Computed values

At the PBEsol level, a sheet of antimony(III) sulfide shows an electron affinity of 4.25 eV.
At the LDA level, a sheet of GeSb$_{2}$STe$_{3}$ (remark: doubtful) shows an electron affinity of 4.42 eV.
According to PBEsol, a sheet of In$_{2}$ClBr (remark: doubtful) has an electron affinity of 2.71 eV.
According to PBEsol+SOC, a sheet of Sb$_{4}$SeTe$_{5}$ has an electron affinity of 4.73 eV.
At the PW91 level, a sheet of bismuth trichloride shows an electron affinity of 4.51 eV.
According to HSE03, a sheet of tin(II) sulfide (strained +1.5% along both in-plane axes) has an electron affinity of 3.03 eV.
According to HSE06+D3(BJ), a sheet of BiTeCl (-1.6% uniaxial strain along a shortest lattice vector) (remark: doubtful) has an electron affinity of 3.76 eV.
According to HSE06@PBE, a sheet of Sb2Te3 has an electron affinity of 3.97 eV.
According to PBEsol, a sheet of platinum diselenide has an electron affinity of 4.36 eV.
At the HSE06 level, a sheet of SnSb$_{2}$Te$_{4}$ shows an electron affinity of 4.29 eV.
At the LDA level, a sheet of SnSSe (remark: doubtful) shows an electron affinity of 5.97 eV.
According to PBEsol, a sheet of SnGeSeTe (remark: doubtful) has an electron affinity of 3.55 eV.
At the PBEsol level, a sheet of HgCdCl4 shows an electron affinity of 4.83 eV.
At the PBEsol level, a sheet of molybdenum dioxide (strained +1% along both in-plane axes) shows an electron affinity of 5.78 eV.
According to PBE, a sheet of WV$_{2}$MoO$_{10}$ (strained -0.5% along both in-plane axes) has an electron affinity of 5.45 eV.
According to LDA, a sheet of SnGeO$_{2}$ has an electron affinity of 4.13 eV.